formula  space group  method  remark  result
Ta$_{2}$W$_{3}$Sn  Cmmm  RPA@r²SCAN  -  E$_{form}$ 0.12 eV per atom
Nb$_{2}$Ru$_{3}$  I4/mmm  MACE-MPA-0 (machine-learned potential)  without LO-TO splitting  highest phonon wavenumber at q = 0 (without LO–TO splitting) 228 1/cm